{"formula": "intermetallic Sr2Cu3Al", "sg": "Cm, no. 8", "xc": "DFT (PBEsol)", "energy of formation [eV/atom]": -0.04}